Simulation summary

YBO2Se [Cmc21]
functional: MACE-MPA-0+D3(BJ) (machine-learned potential)
formation enthalpy: -2.59 eV atom⁻¹

Cs2SnCl2At2 [I4/mmm]
functional: r2SCAN
average electron effective mass: 0.29 m₀

rhombohedral AgCa₂LiCl₆ [R3], +2% biaxial strain in the (0001) plane
functional: HSE06
strain component in the direction normal to (0001): -2.059 %

monoclinic C₈H₂I₄O₄ [C2/m]
functional: r²SCAN+D3(BJ)
softest optical mode frequency at q = 0 (negative if unstable): 24.91 cm^-1